Simulation summary

Crystal	Symmetry	Case	Theory	Remark	Result
Cr2InS4	No. 141	Co on the Cr site, 1/8 substitution	HSE06	-	net spin magnetisation per cell 23.56 μ_B; highest spin magnetic moment among all atomic sites 3.179 μ_B
Ca3ZnMnO6	R-3c	In substituting for Zn, 1 in 4	AM05	not the ground state	net spin magnetisation per cell 11 μ_B; highest spin magnetic moment among all atomic sites 2.240 μ_B
ScTlGeBr6	No. 149	Pb on the Tl site, 1/6 substitution	r2SCAN+rVV10	-	net spin magnetisation per cell 1 μ_B; highest spin magnetic moment among all atomic sites 0.116 μ_B
RhBiS2	No. 166	Mn on the Rh site, 25% Mn substitution	r2SCAN	doubtful	net spin magnetisation per cell 3.669 μ_B
Cd6Zn2S2AsSe5	No. 156	distant dopant pair	r2SCAN+D4	doubtful: the moment doesn't fit the electron count, so bands are partly filled on this k-mesh	net spin magnetisation per cell 1.556 μ_B; highest spin magnetic moment among all atomic sites 0.281 μ_B
AuCoO2	No. 166	neutral Co vacancy, periodic cell with 28 atoms	TASK	doubtful: the moment doesn't fit the electron count, so bands are partly filled on this k-mesh	net spin magnetisation per cell 21.43 μ_B; highest spin magnetic moment among all atomic sites 2.915 μ_B
MnCl2Br2	No. 2	Bi on the Mn site, 1/6 substitution	rVV10	-	net spin magnetisation per cell 14 μ_B; highest spin magnetic moment among all atomic sites 2.745 μ_B
ScAl5N6	No. 156	neutral interstitial N, periodic cell with 48 atoms	PBEsol	-	net spin magnetisation per cell 1 μ_B; highest spin magnetic moment among all atomic sites 0.263 μ_B
NaCl-type barium oxide	-	Ge on the O site, 1/27 substitution	BEEF-vdW	-	net spin magnetisation per cell 1.999 μ_B; highest spin magnetic moment among all atomic sites 0.615 μ_B
TlGaF6	No. 148	Hg on the Tl site, 1/4 substitution	PBEsol+SOC	-	net spin magnetisation per cell 0.972 μ_B; highest spin magnetic moment among all atomic sites 0.277 μ_B; magnitude of the largest atomic orbital magnetic moment 0.130 μ_B
In7P6Sb	No. 8	Pb on the In site (site 5 of 7), 1/21 substitution	AM05	doubtful	net spin magnetisation per cell 0.215 μ_B; highest spin magnetic moment among all atomic sites 0.042 μ_B
Ni3Se4O10Cl2	No. 12	Ga on the Se site, 1/8 substitution	r2SCAN	not the ground state	net spin magnetisation per cell 11 μ_B; highest spin magnetic moment among all atomic sites 1.661 μ_B